aqueous cleavage of the Si-O bond of Si((CH2)3NH2)(OH)2-OSiH3 (a cluster model of a low-k film or a silane's monolayer) by OH⁻, 3 additional explicit H₂O, etchant at 1 mol L⁻¹, associative reaction path by PBE0-D3(BJ)/SMD//B3LYP-D4 (remark: this method missed its lab check; the change with temperature is unreliable) => log10 of the Eyring rate constant per bond (s⁻¹) at 80 °C and 1 M etchant 1.7